Compound, Functional, Remark, Harmonic lattice specific heat CV at 100 K [kJ/(kg K)], Harmonic lattice specific heat CV at 150 K [kJ/(kg K)], Harmonic lattice specific heat CV at 200 K [kJ/(kg K)], Harmonic lattice specific heat CV at 250 K [kJ/(kg K)], Harmonic lattice specific heat CV at room temperature [kJ/(kg K)], Harmonic lattice specific heat CV at 400 K [kJ/(kg K)]
amorphous P₁₅Si₅Te₅₀S₃₀, r2SCAN+rVV10, a learned potential made the glass; the alloy has partly unmixed, 0.204, 0.241, 0.263, 0.277, 0.286, 0.297